Simulation summary

Q: What does LDA give for Hf4GaO8 in F-43m (remark: doubtful: it includes the strain energy of another functional's geometry)?
A: The heat of formation is -3.2 eV/atom.

Task: estimate the r2SCAN+D3(BJ) result for orthorhombic AgC4P3 in Ima2.
Answer: density ρ 2.587 g/cm3, ⟨d_NN⟩ 1.590 Å, cell parameter a 8.253 Å, b-axis lattice constant 11.45 Å, c 6.762 Å and avg. 1NN shell distance (P site) 1.567 Å

Task: estimate the PBEsol result for Pb2I3Br in P-3m1 (remark: without LO-TO splitting).
Answer: maximum zone-center phonon frequency (no LO-TO splitting) 122 1/cm

Task: estimate the MACE-MPA-0 (machine-learned potential) result for cubic Ti3Ge in Pm-3n.
Answer: G_H 70.97 GPa, modulus of elasticity (Hill average) 183.3 GPa, c11 254.7 GPa, c12 92.82 GPa, c44 65.00 GPa and VRH Poisson's ratio 0.292

Task: estimate the rVV10 result for monoclinic C3H5AuClN in P2_1/m.
Answer: atomic volume 12 Å3/atom

Q: What does r²SCAN give for hexagonal YZnPb in P6_3/mmc (-1.5% equibiaxial strain in (11-20))?
A: The atomic volume is 24 Å3/atom.

Task: estimate the PET-OMat-S+D3(BJ) (machine-learned potential) result for rhombohedral InGa3N4 in R3m (under +4.5% shear between [0001] and [1-100]).
Answer: ΔE vs. the undeformed cell 6.029 meV per atom and shear stress τ 3.417 GPa

Q: What does PBEsol+SOC give for Ca2Zn7Al in P-4m2?
A: The near-Fermi-level density of states (DOS, window half-width ≈ 0.2 eV) is 0.457 states/eV per atom.